* monoclinic Zn5S2SeTe2 in Cm, -1% equibiaxial strain in (001): r2SCAN meta-GGA volume 23.3 Å³/atom